{"formula": "Hf2TaN4", "sg": "Fd-3m, cubic", "xc": "r2SCAN meta-GGA", "ΔHf [eV/atom]": -1.60}